Computed values

TiSi₂NbC₄ (P3m1), neutral O at an interstitial site, 32-atom cell, μ_i = μ_i(pure element) by MS0 (remark: doubtful: it includes the strain energy of another functional's geometry) -> defect formation energy -1.7 eV
YHfGe (P4/nmm), neutral antisite Y on the Hf sublattice, 24-atom cell, μ_i = μ_i(pure element) by r²SCAN+SOC (remark: doubtful: it includes the strain energy of another functional's geometry) -> defect formation energy 0.4 eV
InAlNSb (P3m1), neutral antisite Al on the In sublattice, 36-atom cell, μ_i = μ_i(pure element) by MACE-MPA-0 (machine-learned potential) -> defect formation energy -1.2 eV
Ga₅AlAs₂Sb₄ (Pm), neutral Sb interstitial, 24-atom cell, μ_i = μ_i(pure element) by r²SCAN+D3(BJ) -> defect formation energy 3.4 eV
Ti₂PdIn (P4/mmm), neutral C at an interstitial site, 32-atom cell, μ_i = μ_i(pure element) by r²SCAN+SOC -> defect formation energy -1.1 eV
Fe7Pt (Im-3m), neutral Fe vacancy (next to 8 Fe), 32-atom cell, Pt-rich by GGA-PBEsol -> defect formation energy 2.2 eV
Sn₂Ge₃Si₇ (Pm), neutral Ge vacancy (site 3 of 3), 24-atom cell, μ_i = μ_i(pure element) by SCAN (remark: doubtful: it includes the strain energy of another functional's geometry) -> defect formation energy 2.6 eV
InGa₅Al₂N₈ (P3m1), neutral Cu at an interstitial site, 48-atom cell, μ_i = μ_i(pure element) by MACE-MPA-0 (machine-learned potential) -> defect formation energy 3.6 eV
Mg₃HgZn₄Te₈ (P3m1), neutral Zn vacancy (site 1 of 4), 48-atom cell, μ_i = μ_i(pure element) by SevenNet-0 (machine-learned potential) -> defect formation energy 1.7 eV
Ti6PtNiSi8 (Pm), neutral Ti vacancy (site 3 of 6), 32-atom cell, from the pure elements by PET-MAD-S 1.6 (machine-learned potential) -> defect formation energy 2.7 eV
CaAg₆Al₆ (C2/m), neutral antisite Ca on the Ag sublattice (site 1 of 3), 26-atom cell, μ_i = μ_i(pure element) by GGA-PBEsol -> defect formation energy -0.9 eV
InSb₅Te₉ (P3m1), neutral Te vacancy (site 4 of 9), 45-atom cell, μ_i = μ_i(pure element) by LDA (remark: doubtful: it includes the strain energy of another functional's geometry) -> defect formation energy 1.6 eV
Ti₂Pt₉In (P4/mmm), neutral Pt vacancy (site 3 of 4), 24-atom cell, μ_i = μ_i(pure element) by r²SCAN+SOC -> defect formation energy 2.1 eV
ZrPtGa₂ (Pnma), neutral antisite Pt on the Zr sublattice, 32-atom cell, μ_i = μ_i(pure element) by GGA-PBEsol -> defect formation energy 2.4 eV
MgZnSnO₄ (Imma), neutral O vacancy (next to 1 Mg, 2 Sn and 1 Zn), 28-atom cell, μ_i = μ_i(pure element) by r²SCAN -> defect formation energy 5.0 eV
BaLaF₅ (C2/c), neutral antisite La on the Ba sublattice, 28-atom cell, μ_i = μ_i(pure element) by GGA-PBEsol -> defect formation energy 1.8 eV
CuCrO₂ (C2/m), neutral antisite Cu on the Cr sublattice, 32-atom cell, μ_i = μ_i(pure element) by r²SCAN (remark: doubtful: it includes the strain energy of another functional's geometry) -> defect formation energy 4.4 eV
Ga₄Al₄NP₇ (Cm), neutral P vacancy (site 3 of 7), 32-atom cell, μ_i = μ_i(pure element) by LDA (remark: doubtful: it includes the strain energy of another functional's geometry) -> defect formation energy 3.1 eV
TiNbW₄N₆ (Pmm2), neutral W vacancy (site 1 of 2), 48-atom cell, μ_i = μ_i(pure element) by GGA-PBEsol -> defect formation energy -1.3 eV
NbZn₂Ga (P4/mmm), neutral Nb vacancy, 32-atom cell, μ_i = μ_i(pure element) by BEEF-vdW (remark: doubtful: it includes the strain energy of another functional's geometry) -> defect formation energy 1.1 eV
V₄Mo₃Fe (P4/mmm), neutral antisite Fe on the Mo sublattice (8-fold site), 32-atom cell, μ_i = μ_i(pure element) by optPBE-vdW (remark: doubtful: it includes the strain energy of another functional's geometry) -> defect formation energy -0.3 eV
Ta₃TiC₂Sn₂ (P3m1), neutral N at an interstitial site, 32-atom cell, μ_i = μ_i(pure element) by r²SCAN+SOC -> defect formation energy 1.3 eV
La8P3Se5 (R-3m), neutral Se vacancy (site 3 of 3), 32-atom cell, from the pure elements by r²SCAN -> defect formation energy 5.0 eV
Y3PtGa3Sn2 (P31m), neutral C interstitial, 27-atom cell, from the pure elements by r²SCAN -> defect formation energy 1.4 eV
Nb₂MoRu (P4/mmm), neutral Ru vacancy, 32-atom cell, μ_i = μ_i(pure element) by PET-MAD-S 1.6 (machine-learned potential) -> defect formation energy 2.6 eV
Sr3PtIn3Sn2 (P31m), neutral Sn vacancy, 27-atom cell, from the pure elements by HSE (remark: doubtful: it includes the strain energy of another functional's geometry) -> defect formation energy 0.9 eV
Ba₃Hf₂MnO₉ (P3̄m1), neutral Ba vacancy (site 2 of 2), 30-atom cell, μ_i = μ_i(pure element) by GGA-PBEsol -> defect formation energy 8.5 eV
La₂AgZn₄Ge₃ (P4̄m2), neutral Zn vacancy (site 1 of 3), 30-atom cell, μ_i = μ_i(pure element) by optB88-vdW (remark: doubtful: it includes the strain energy of another functional's geometry) -> defect formation energy 0.3 eV
Mg₃YCu₈ (Cm), neutral antisite Mg on the Cu sublattice (site 4 of 4), 36-atom cell, μ_i = μ_i(pure element) by r²SCAN -> defect formation energy 0.5 eV
ordered Mg₀.₁₂₅Zn₀.₈₇₅O (R3m), neutral O vacancy (site 4 of 8), 48-atom cell, μ_i = μ_i(pure element) by BEEF-vdW (remark: doubtful: it includes the strain energy of another functional's geometry) -> defect formation energy 3.5 eV
La₄PtZn₃ (P4/mmm), neutral antisite La on the Zn sublattice (14-fold site), 32-atom cell, μ_i = μ_i(pure element) by rev-vdW-DF2 (remark: doubtful: it includes the strain energy of another functional's geometry) -> defect formation energy 1.6 eV
Hf₆IrSb₂ (P31m), neutral Hf vacancy (14-fold site), 27-atom cell, μ_i = μ_i(pure element) by HSE (remark: doubtful: it includes the strain energy of another functional's geometry) -> defect formation energy 3.0 eV